Calculations on HfPtAl [P-62m] with HSE06 yield a calculated VBM–CBM gap of 0.00 eV. With r²SCAN, we obtain for a (11-20)-oriented surface of NaGaSi [P6$_3$/mmc] (4.1 Å film) a calculated VBM–CBM gap of 0.81 eV.